Computed values

According to r²SCAN+rVV10, oxygen-doped wurtzite AlN (6.25% of the anion sites) with 2.08% compensating cation vacancies ((0001) film at -2% biaxial strain, Al47N45O3 cell, lowest unconstrained path found for polarization reversal in 48 formula units) has a volume per cation site (at the transition state) of 20.46 Å³, a c/a ratio (at the transition state) of 1.679 and a calculated band gap (at the transition state) of 4.1 eV.
At the transition-state theory on r²SCAN+rVV10 level, the reaction Si-O + NH3 → Si-NH2 + H-O of one molecule with one Si-O bond in compacted amorphous SiO2 (for one representative 1.62 Å Si–O bond, attacked Si coordinated by 4 O, leaving O by 2 Si, Si–O–Si angle 137°) (remark: not checked against measurements; the glass is a bond-switching model; other bonds change too; the attacked bond doesn't fully break; no tunnelling or back reaction) shows a log10 of the rate per bond in s⁻¹ (in equilibrium with the gas at 1 bar, 400 °C) of -12.7 and a log10 of the rate per bond in s⁻¹ (in equilibrium with the gas at 1 bar, 900 °C) of -5.2.
According to r2SCAN meta-GGA, a Mg-on-Hf substitution adjacent to a C-on-O substitution in m-HfO2 (charge -2, on the O site with 3 Hf at 2.04 to 2.14 Å, atom: Hf with 6 O at 2.13 to 2.19 Å and 1 C at 2.15 Å, 2.1 Å from the defect) has a Bader charge of Hf (ground state) of 2.46 e and a change in the Bader charge of Hf (from the perfect crystal) of -0.19 e.
At the harmonic transition-state theory on RPBE//rev-vdW-DF2 level, the reaction HCHO* → CH2* + O* on Ir(111) precovered with 7.8 Cl per nm² (1.03 nm² cell) (remark: the layer rearranges into a higher form than its reference, and a lower one may exist; an adsorbed state may be short-lived; the barrier may be too high, as the path starts above the reactants' lowest state; the search may have missed a lower arrangement of the layer; a lower path, on which other bonds change too, may exist; the reactant is unbound in this method, so this means little) shows a log10 of the forward rate constant in s⁻¹ (200 °C) of -12.9, a log10 of the forward rate constant in s⁻¹ (300 °C) of -8.4 and a log10 of the forward rate constant in s⁻¹ (400 °C) of -5.3.
At the PBEsol ΔSCF on r²SCAN geometries level, a Mo atom (bonded to 1 O at 2.07 Å and 8 Mo at 2.58 to 3.23 Å; 2.5 Å from the defect's centre; in the electrode's outer plane) at an O vacancy (1.2 Å outside the electrode's outer plane) in a stack of amorphous Al2O3 between Mo(110) electrodes with 6.2 more O per nm² (remark: atoms' shifts narrowly missed their lab check; one small model of the interface; the stack has a lower, rebuilt form) shows a core-level Mo 3d binding-energy shift (relative to the same atom without the defect) of -0.28 eV, an initial-state part of the Mo 3d shift (relative to the same atom without the defect) of -0.34 eV and a final-state (screening) part of the Mo 3d shift (relative to the same atom without the defect) of 0.06 eV.
At the optB88-vdW on rev-vdW-DF2 geometries level, an ordered monolayer of the thiol C12H26S (R-SH → RS* + ½ H2, R = dodecyl) on clean Co(0001) (molecular coverage 3.81 nm⁻², 1 per periodic cell) (remark: this kind of calculation missed its lab check; such changes were mostly too negative; noisy by about 0.05 eV) shows a change in work function on coating of -1.75 eV.
According to HSE06 hybrid DFT, Zn on Si's site next to interstitial Co in diamond cubic Si (Fd-3m) (in its lowest form at each charge) (remark: the spin is unsure) has a transition level above the valence band top at a hydrostatic volume change of -1.5% (+1/0) of 0.083 eV, a transition level above the valence band top at a hydrostatic volume change of +1.5% (+1/0) of 0.096 eV and a transition level above the valence band top at +1% strain under uniaxial stress along [110] in the most favourable orientation (+1/0) of 0.064 eV.
According to HSE06+D3(BJ)//r²SCAN+rVV10, Fe 2-mer on monolayer hexagonal BN (without surface reaction) (remark: the same calculation in r2SCAN+rVV10 missed its lab check) has an energy of the heaped or upright form less the flat-lying form of -0.19 eV.
At the r²SCAN+rVV10 level, the reaction Zn-O + HCl → Zn-Cl + H-O of one molecule with one Zn-O bond in amorphous phase of Zn2SiO4 (one 1.92 Å Zn–O bond picked for a low transition state and a low product, attacked Zn bonded to 4 O, leaving O bonded to 1 Si and 2 Zn at 94° and 153° to the bond) (remark: this method missed its lab check on reaction energies; a learned potential made the glass; other bonds change too; the search is unsure in glasses with a metal; the molecule splits at another bond first; the attacked bond doesn't fully break; counted from a lower form of the glass) shows a free energy of reaction (each gas at 1 bar, 25 °C) of -1.60 eV, a free energy of reaction (each gas at 1 bar, 400 °C) of -1.00 eV and a free energy of reaction (each gas at 1 bar, 900 °C) of -0.22 eV.
At the r²SCAN on HSE06 geometries level, a Ga monovacancy adjacent to a Hf-on-Ga substitution in β-Ga2O3 (charge 0, spin 1, on the Ga site with 4 O at a mean 1.84 Å and the Ga site with 4 O at a mean 1.84 Å, about C2h symmetry, nucleus: O with 2 Ga at 1.98 to 1.99 Å, with the most spin, mean of 2 alike) shows a quadrupole coupling eQVzz/h of ¹⁷O of -14.2 MHz and a net spin on the atom (in its Voronoi cell) of 0.903 electrons.
At the optB88-vdW on rev-vdW-DF2 geometries level, an ordered monolayer of the thiol C2H6S (R-SH → RS* + H*, R = ethyl, H* on a surface anion) on bare (10-10) surface of GaN (remark: this kind of calculation missed its lab check) shows a packing density with the lowest energy per molecule (out of 2.43, 3.04 and 4.06) of 3.04 molecules/nm².
According to rev-vdW-DF2//r²SCAN+rVV10, the reaction SbH3(g) → SbH2* + H* (dissociative adsorption; SbH2 goes to the Ge atom and H to the Sn atom) at neighbouring atoms of two dimers in one row (bare Ge and bare Sn) on clean Ge(001)-2x1 (2.56 nm² supercell) (remark: not checked against measurements) has an adsorption energy before reaction (negative if bound) of -0.61 eV and a reaction energy (from the separated reactants to the product) of -1.01 eV.
At the r²SCAN+rVV10 with HSE06 band edges level, a Ni-on-Mo substitution in 2H-MoSe2 (P63/mmc) (remark: this method missed its lab check on levels) shows a zero phonon line (electron capture at charge 0) of 0.77 eV, a relaxation energy (electron capture at charge 0) of 0.05 eV and an emission width at 300 K (electron capture at charge 0) of 0.12 eV.
According to RPBE//rev-vdW-DF2, the reaction Ni(iPr-amd)2* → Ni(CH3CH(CH2)NC(CH3)NCH(CH3)CH3)(iPr-amd)* + H* on Al/Ni-terminated NiAl(110) precovered with 12.2 Al per nm² (1.64 nm² cell, iPr-amd: N,N'-diisopropylacetamidinate) (remark: the surface itself rearranges) has an activation barrier from the adsorbed reactant of 1.40 eV.
At the rev-vdW-DF2 level, an ordered monolayer of the aminosilane C15H33NSi (O-H* + R-SiMe2(NMe2) → O-SiMe2R* + HNMe2, R = undec-10-enyl) on 4H-SiC(0001), with one OH on each top Si atom (3.05 molecules per nm², 1 per cell) (remark: this kind of calculation missed its lab check; on the hexagonally stacked one of this polytype's two terraces; the reference surface relaxed to a lower form) shows a monolayer thickness (from the uncoated surface's top atom to the molecules', not counting H) of 10.4 Å.
At the PBEsol on HSE06 geometries level, an Al monovacancy adjacent to a Sc-on-Al substitution in AlN (charge -2, spin 1/2, about C1 symmetry, nucleus: Al with 4 N at 1.87 to 1.90 Å, 1.87 Å from the atom with the most spin, the lower in isotropic coupling's size of 2 such) (remark: the isotropic part lacks core polarization) shows an isotropic ²⁷Al hyperfine coupling a of -22.0 MHz and an axial ²⁷Al hyperfine coupling b (A∥ = a + 2b) of 0.74 MHz.
At the r2SCAN meta-GGA level, the (10-10) surface of ZrB2 (P6/mmm) (AlB2-type structure, 16.5 Å slab, relaxed in the 1×1 cell, cut between atomic planes 0.91 Å apart, with B outermost on one side and Zr on the other) (remark: r2SCAN probably overstates the clean faces' magnetism) shows a work function (on the side cut with B outermost) of 4.8 eV and a work function (on the side cut with Zr outermost) of 3.9 eV.
At the rev-vdW-DF2//r²SCAN+rVV10 level, CF2 adsorbed on the clean GaP(110) surface (coverage 0.80 × 10¹⁴ cm⁻², molecular state) (remark: the same calculation in r2SCAN+rVV10 missed its lab check; a bond of the surface opens) shows an adsorption energy (negative if bound) of -1.30 eV.
According to ωB97X-D3(BJ), the transition state of the gas-phase oxidative addition Ir(Me-amd)(CO)2 + CH4 → IrH(Me-amd)(CH3)(CO)2 (singlet path; Me-amd: N,N'-dimethylacetamidinate) has a C-H distance (breaking bond) of 1.44 Å, a C-H Mayer bond order (breaking bond) of 0.46, a Ir-C distance (forming bond) of 2.26 Å, a Ir-C Mayer bond order (forming bond) of 0.51, a Ir-H distance (forming bond) of 1.64 Å and a Ir-H Mayer bond order (forming bond) of 0.56.
At the rev-vdW-DF2 level, the loss of one H atom from adsorbed AlH(CH3)Cl to the Al/Ru-terminated RuAl(110) surface, leaving Al(CH3)Cl* and H* (remark: this method puts whole depositions too far uphill) shows a reaction energy (each species adsorbed separately) of 0.03 eV.
At the rev-vdW-DF2 level, the dissociation of adsorbed SiH3CH3 into adsorbed CH3 and SiH3 on Si-terminated CoSi2(111) with 9.9 preadsorbed Cl atoms per nm² (supercell area of 1.12 nm²) (remark: this method missed its lab check on clean surfaces' barriers; the surface itself rearranges; the layer has a lower arrangement that the search missed; may include a further rebuilding of the surface; no saddle, and the path may rise further) shows an energy of the proposed path's top above the adsorbed reactant of 3.51 eV.
At the HSE06 on r²SCAN geometries level, an O atom (bonded to 2 In and 1 Ga; 2.93 Å from the defect) at an O vacancy holding one H (charge -1; as H on metal; the missing O was bonded to 2 In and 1 Ga; nearest metals Ga at 1.5 Å, In at 2.0 Å, In at 2.6 Å, In at 3.2 Å and Ga at 3.2 Å) in amorphous indium-gallium oxide (2:1 In:Ga) (remark: such values missed their lab check; a learned potential made the glass; it may ionize in a larger cell; metals trap two of the electrons, and in HSE06 such forms are almost never as stable as charge +1) shows a quadrupole coupling C_Q of ¹⁷O of 6.14 MHz.
According to r2SCAN meta-GGA, Mg on In's site at the P core of the 30° Shockley partial in InP (F-43m) (Burgers vector 1/6⟨112⟩, line along ⟨110⟩, glide plane (111), core structure: glide set, with its core atoms paired along the line, one defect per 16.7 Å of line) (remark: this method missed its lab check in Si; includes the potential of a charged line, which depends on the cell) has a binding energy to the dislocation (positive if they attract, Fermi level 0.49 eV above the valence band) of 0.38 eV and a binding energy to the dislocation (positive if they attract, Fermi level 0.99 eV above the valence band) of 0.38 eV.
According to TASK, Ga on Si's site near the interface of Si3N4 on the polar faces of Al0.25Ga0.75N (5.6 Å into the amorphous Si3N4 from interface 1, the metal face, (0001), of Al0.25Ga0.75N against Si3N4, at a site bonded to 4 N) (remark: one site in one model; the same calculation in HSE06 missed its lab check) has a transition level above valence band of Al0.25Ga0.75N (0/-1) of 1.11 eV.
At the DFT (PBEsol) level, the (3 -1 1) free surface of cubic Ni (Fm-3m) (stepped surface with (100) terraces, unreconstructed) (remark: not checked against measurements) shows a work function of 4.8 eV.
At the rev-vdW-DF2 with HSE06 band edges level, a Ca-on-Al substitution in tetragonal ordered AlSb0.5As0.5 (P-4m2) (ordered alloy, chemical potentials referenced to the elemental phases) (remark: not checked against measurements) shows a formation energy with Fermi level in mid gap of 0.28 eV and a most stable charge with Fermi level in mid gap of -1 e.
At the PBEsol on HSE06 geometries level, Fe on Hf's site in HfSiO4 (I41/amd) (charge -1, spin 5/2, about D2d symmetry, nucleus: Fe with 8 O at 2.07 to 2.32 Å, part of the defect and with the most spin) shows a net spin on the atom (in its Voronoi cell) of 4.115 electrons.
According to HSE06 hybrid DFT, a Si DB (three Si back bonds) with the DB atom replaced by B near the Al2O3/Si(001) interface (d = 0.9 Å into Si, interface 1: upper Si(001)/Al2O3) (remark: one site in one model) has a net spin moment (charge state -2) of 0.00 μB, a length of the B atom's shortest bond, to Si (charge state -2) of 2.004 Å and an intrinsic atomic orbital (IAO) charge of the B atom (charge state -2) of -0.96 e.
According to ωB97M-V//ωB97X-D3(BJ), the gas-phase dissociation Zr(NMe2)3(SMe)⁻ → Zr(NMe2)2(SMe)⁻ + NMe2 (remark: not checked against measurements; a ground state's spin is unsure) has a dissociation energy at 0 K of 3.63 eV.
At the ωB97M-V/SMD//B3LYP-D4 level, the Si-N bond-breaking reaction in wet etching of silicon nitride (modeled as a Si(NH2)3-N(SiH3)2 cluster) by aqueous HF2⁻ with NH4⁺ (associative route in 1 M pre-associated etchant with 3 extra explicit solvent waters) (remark: this method missed its lab check; probably overstates the barrier, as another protonated group would leave first; a lower path may exist; ωB97M-V's Si-N barriers are far below those from measured etch rates) shows a gas-phase electronic part of the Gibbs energy barrier at 25 °C of 67.8 kJ/mol, a continuum solvation part of the Gibbs energy barrier at 25 °C of 53.0 kJ/mol, a zero-point part of the Gibbs energy barrier at 25 °C of -15.3 kJ/mol, a thermal enthalpy part of the Gibbs energy barrier at 25 °C of 2.6 kJ/mol and an entropic (-TΔS) part of the Gibbs energy barrier at 25 °C of -7.1 kJ/mol.
According to PBE0-D3(BJ) on r²SCAN+rVV10 geometries, one triplet O2 molecule in amorphous CaMgSi2O6 (at one cell's bottleneck, in a ring of 2 Ca, 1 Mg, 3 Si and 6 O atoms, centred 1.74 Å from the nearest atom of the undisturbed glass, closest contact O to O 2.30 Å) (remark: not checked against measurements; a learned potential made the glass; bonds of the glass change; the search can miss sites where the gas takes an electron or reacts; a lower path may be missing) has a barrier to permeation (highest point of the easiest path through the glass, relative to the free gas) of 3.14 eV and a barrier to diffusion (highest point of the easiest path through the glass, relative to the lowest site) of 2.39 eV.
According to ωB97M-V//ωB97X-D3(BJ), gaseous RhCp(vtms)(CO) (name: carbonyl(cyclopentadienyl)(vinyltrimethylsilane)rhodium) has a change in the cation's energy on relaxing from the neutral's geometry of -0.63 eV.